DFT results

Si$_{27}$C$_{18}$O$_{45}$H$_{54}$ model of organosilicate glass (SiCOH) with a methyl-to-silicon ratio of 2:3, reaction Si-O + H2 → Si-H + H-O of one molecule with one Si-O bond, a single typical 1.64 Å bond between the attacked Si (bound to 3 O, 1 C) and the leaving O (bound to 2 Si, bond angle 134°) by r²SCAN+rVV10 (remark: the glass is a bond-switching model) → ΔE$_{ZPE}$ (free gas + empty glass → pre-reactive complex) 0.06 eV, ZPE correction to the barrier measured from the separated reactants (free gas and empty glass) 0.14 eV, ZPE-corrected minus uncorrected reaction energy (both measured from the free gas and the empty glass) 0.24 eV
a-SiCN:H (39 at.% H, Si$_{36}$N$_{22}$C$_{28}$H$_{54}$), reaction Si-CH3 + H2S → Si-SH + CH4 of one molecule with one Si-CH3 bond, for one 1.87 Å Si–C bond selected for low product energy, attacked Si coordinated by 2 N and 2 C, leaving C by 3 H and 1 Si, at 109°, 110° and 114° to the breaking bond by r²SCAN+rVV10 (remark: the glass is a bond-switching model) → ΔE$_{ZPE}$ (free gas + empty glass → pre-reactive complex) 0.09 eV, ZPE correction to the reaction energy (relative to the free gas and the empty glass, by-product removed to the gas phase) 0.07 eV